O-site H (H_O) in a low-density amorphous InGaZnO4 model (5.24 g/cm³), charge -1, with H bonded to Ga at 1.59 Å, Zn at 1.81 Å, and 2.75 Å from the nearest O; DFT-r2SCAN (remark: a learned potential made the glass; this method's wavenumbers just missed their lab check); highest harmonic vibrational frequency of H 1799 1/cm; Bader charge of H -0.43 e